With r2SCAN meta-GGA, we obtain for Ta7Nb7V7C13P (R3) a DOS near EF (about ±0.4 eV) of 0.456 states/eV per atom.
With HSE06 hybrid DFT, we obtain for a neutral Ba vacancy (14-fold site) in Ba5Pd2Bi (Fmmm) (periodic cell with 32 atoms) (remark: doubtful: the average over energy may be far from the value at the Fermi level itself, and can even change the other way) a DOS near EF (about ±0.4 eV) of 0.695 states/eV per atom.
Calculations on a neutral Ge vacancy in V7Ge (I4/mmm) (periodic cell with 32 atoms) with HSE06 hybrid DFT yield a DOS near EF (about ±0.4 eV) of 0.855 states/eV per atom.
Calculations on Hf2MoZn2 (Cmmm) with rev-vdW-DF2 yield a DOS near EF (about ±0.4 eV) of 0.760 states/eV per atom.
Calculations on a neutral La vacancy (20-fold site) in LaPtNi2 (C2/m) (periodic cell with 36 atoms) with r²SCAN+rVV10 yield a DOS near EF (about ±0.4 eV) of 0.694 states/eV per atom, a spin polarization near EF of -34.34 %, a total spin magnetic moment of the cell of 5.758 μB and a largest on-site spin moment of 0.536 μB.
Calculations on Ti2Nb3CN4 (P-6m2) with SG4 yield a DOS near EF (about ±0.4 eV) of 0.494 states/eV per atom.
With r2SCAN meta-GGA, we obtain for Ag-site Co in Ag2IrF6 (P-31m) (substituted fraction x = 1/6) a DOS near EF (about ±0.4 eV) of 0.356 states/eV per atom, a spin polarization near EF of -65.77 %, a total spin magnetic moment of the cell of 5 μB and a largest on-site spin moment of 2.725 μB.
Calculations on C-site Ge (next to 3 Nb and 3 V) in TaNb4VC3 (P3m1) (substituted fraction x = 1/12) with rev-vdW-DF2 yield a DOS near EF (about ±0.4 eV) of 0.600 states/eV per atom.